Calculated properties

Hf₂In (No. 11) by r²SCAN → bulk modulus K 110 GPa
NaLiMnI₃Br (No. 1) by vdW-DF-C09 (remark: doubtful: it includes the strain energy of another functional's geometry) → formation enthalpy -1.23 eV/atom
Pb₃TiSn₂O₉ (No. 156), V_Sn⁰ center (site 1 of 2), relative to the pure elements, supercell of 30 atoms by HSE06 (remark: doubtful: it includes the strain energy of another functional's geometry) → energy of formation 10.63 eV
Pd₃InSn₂ (No. 63), (100) surface plane, 12.2 Å slab by SOGGA → E_vac − E_F 4.47 eV